Computed values

Formula, Symmetry, Theory, Result
ordered LaI0.5Cl2.5, Pm, r²SCAN+rVV10, mass density 4.29 g/cm3; energy above the convex hull of competing phases 21 meV atom⁻¹; cohesion energy 4.70 eV/atom
HfTiPd6, P63/mmc, MS2, mass density 11.94 g/cm3; DOS at EF 0.21 per eV per atom
Hf4CO, P21/c, PBEsol, mass density 13.33 g/cm3; energy above the convex hull of competing phases 47 meV atom⁻¹; DOS at EF 0.34 per eV per atom
InAsSe3, Cmc21, r²SCAN+rVV10, mass density 5.72 g/cm3; energy above the convex hull of competing phases 4 meV atom⁻¹; cohesion energy 3.15 eV/atom